PBEsol+DMFT predicts that the tantalum titanium selenide TaTi2Se6 (space group C2/m) (-3.6% biaxial strain parallel to (001)) has a theoretical E_g of 0.00 eV. HSE12s predicts that Sr2BiAsO2Te3 (space group Cm) (cell parameters taken from Sr2BiSbO2Te3) has a theoretical E_g of 1.12 eV. HSE06 hybrid DFT gives SnGeSe2 (space group Imma) a theoretical E_g of 0.00 eV. HISS predicts that intermetallic MoCu5 (space group P-62m) has a theoretical E_g of 0.00 eV. vdW-DF-cx predicts that Zr3MoC4 (space group R-3m) has a theoretical E_g of 0.00 eV. r2SCAN+rVV10 predicts that intermetallic NiAu2InBi (space group P3m1) has a theoretical E_g of 0.00 eV. HSE06 hybrid DFT gives the barium zirconium titanium nitride Ba2ZrTiN4 (space group P4mm) a theoretical E_g of 1.92 eV. TASK predicts that β-Ge3N4 (space group P6_3/m) (+2% biaxial strain parallel to (11-20)) has a theoretical E_g of 3.22 eV. GGA-PBEsol gives intermetallic Mn4GaZn (space group Cmmm) a theoretical E_g of 0.00 eV. DFT-LDA predicts that intermetallic Ni2PdSn2 (space group P3m1) (+1.5% (0001) biaxial strain, out-of-plane dimension fixed) has a theoretical E_g of 0.00 eV. HSE06 hybrid DFT predicts that intermetallic Ni3Ag3Ga2 (space group Pmmm) (cell parameters taken from Ni3Cu3Ga2) has a theoretical E_g of 0.00 eV. GGA-PBEsol predicts that intermetallic Fe2Pd6Au (space group Fmmm) (opposite spins on successive (100) layers) has a theoretical E_g of 0.00 eV. GW (G0W0 from r2SCAN) gives Zn2SnGeW2O12 (space group P-3) a theoretical E_g of 3.87 eV. Measurements on ZrS2 (P-3m1) find a band gap of 1.7 eV. rSCAN gives ZrS2 (space group Fd-3m) a theoretical E_g of 0.77 eV. DFT-LDA gives NbWGe2Si2 (space group C2/m) (+0.8% biaxial strain parallel to (001)) a theoretical E_g of 0.00 eV. BEEF-vdW predicts that the ruthenium germanide Ru2Ge (space group P6_3/mmc) (cell parameters taken from Co2Ge) has a theoretical E_g of 0.00 eV. PBEsol+D3 gives C7H9NO6S (space group P-1) (P = 1 GPa) a theoretical E_g of 3.22 eV. HSE06 hybrid DFT predicts that the lithium silver chloride Li2AgCl (space group Cmcm) has a theoretical E_g of 0.00 eV. HSE06+D3(BJ) gives HfSn3S8 (space group P3m1) (on the lattice of TiSn3S8) a theoretical E_g of 1.92 eV. SCAN+rVV10 predicts that C14H8ClNO2 (space group P212121) (remark: doubtful: the cell isn't fully relaxed) has a theoretical E_g of 1.96 eV. r2SCAN meta-GGA predicts that the gallium aluminum telluride GaAlTe2 (space group I4/mcm) (cell parameters taken from GaAlSe2) has a theoretical E_g of 0.00 eV. HSE06+D3(BJ) predicts that the hafnium tungsten oxide HfW2O8 (space group P-3m1) (-1% biaxial strain parallel to (0001)) has a theoretical E_g of 5.09 eV. HSE06 hybrid DFT gives intermetallic Ti2Cu3 (space group I4/mmm) (-1% biaxial strain parallel to (001)) a theoretical E_g of 0.00 eV. r2SCAN meta-GGA gives Mg2Rh3Pt (space group R-3m) (at 2.5 GPa) a theoretical E_g of 0.00 eV.